Computed values

According to LDA, Ni3S [Cmcm, #63] has a density of states within about 0.2 eV of the Fermi level of 0.920 states/eV per atom. At the HSE06 level, Ti2Ag3 [C2/m, #12] shows a density of states within about 0.2 eV of the Fermi level of 0.407 states/eV per atom, a spin polarisation near the Fermi level of 33.51 % and a largest spin moment on one atom of 1.543 μB. According to rev-vdW-DF2, Hf3Sb [Pm-3m, #221] has a density of states within about 0.2 eV of the Fermi level of 1.100 states/eV per atom and a mean Fermi velocity of 3.350 10⁵ m/s. At the AM05 level, MgHf2Ir3 [P4/mmm] shows a density of states within about 0.2 eV of the Fermi level of 0.461 states/eV per atom. At the HSE12s level, Al5N2P2Sb [R3m] (+2.25% uniaxial strain along [11-20]) shows a density of states within about 0.2 eV of the Fermi level of 0.134 states/eV per atom. According to OFR2, Ag3AsSe4 [P-43m, #215] (remark: doubtful) has a density of states within about 0.2 eV of the Fermi level of 0.455 states/eV per atom. At the r2SCAN level, Y2Pt2Zn [Immm, #71] shows a density of states within about 0.2 eV of the Fermi level of 0.608 states/eV per atom, a Drude plasma energy (mean over directions) of 4.251 eV and a resistivity times mean free path, ρλ (mean over directions) of 15.16 10⁻¹⁶ Ω m². At the PBEsol level, Pd3CuGa2 [P4/mmm, #123] shows a density of states within about 0.2 eV of the Fermi level of 0.348 states/eV per atom, a Drude plasma energy (mean over directions) of 6.591 eV, a Drude plasma energy (in the basal plane) of 7.324 eV, a Drude plasma energy (along c) of 4.798 eV, a resistivity times mean free path, ρλ (mean over directions) of 9.738 10⁻¹⁶ Ω m² and a resistivity times mean free path, ρλ (in the basal plane) of 7.855 10⁻¹⁶ Ω m².